First-principles data

Au2AgSb (P4/mmm) / PBEsol (remark: without LO-TO splitting) / maximum zone-center phonon frequency (no LO-TO splitting): 148 cm^-1
Bi2LaY (P4/mmm, tetragonal) / PET-OMat-S (machine-learned potential) (remark: without LO-TO splitting) / maximum zone-center phonon frequency (no LO-TO splitting): 130 cm^-1